First-principles data

When LaYFe2O6 (space group P4/mmm, tetragonal) is calculated with PBE, the net magnetic moment is 0.57 μB/atom.
When LaGdRu6Sn4 (space group P6/mmm, hexagonal) is calculated with r2SCAN, the net magnetic moment is 0.83 μB/atom.
When NaLiVO2 (space group Pm, monoclinic) is calculated with PBE, the net magnetic moment is 0.00 μB/atom.
We ran PBEsol on Fe2CoNi (space group Pmm2, orthorhombic) and found that its net magnetic moment is 1.73 μB/atom.
We ran r2SCAN on D03 Fe3Ga (space group Fm-3m) and found that its net magnetic moment is 1.91 μB/atom.
We ran PBE+U on K6Na8Mn2O9 (space group P-3, trigonal) and found that its net magnetic moment is 0.40 μB/atom.
We ran LDA on a nanosheet of IrMoSe4 and found that its net magnetic moment is 0.14 μB/atom.
We ran PBEsol on ilmenite-type MnSnO3 (space group R-3) (at 6 GPa) and found that its net magnetic moment is 0.00 μB/atom.